Computed values

NaBa4Bi3O (No. 140), +3% uniaxial strain along [001] by DFT (PBEsol) -> lattice constant a 8.631 angstrom, c-axis length 17.46 angstrom, ρ_calc 6.206 g/cm^3, average distance from each atom to its closest neighbor 2.889 angstrom, minimum first-shell distance around Ba 2.557 angstrom, distance from barium to the furthest atom in its first coordination sphere 2.557 angstrom
Ca2MgPbGe2 (No. 115), P-4m2 order with 67% unlike pairs by DFT (PBE) -> lattice constant a 4.928 angstrom, c-axis length 7.133 angstrom, ρ_calc 4.380 g/cm^3, average distance from each atom to its closest neighbor 3.026 angstrom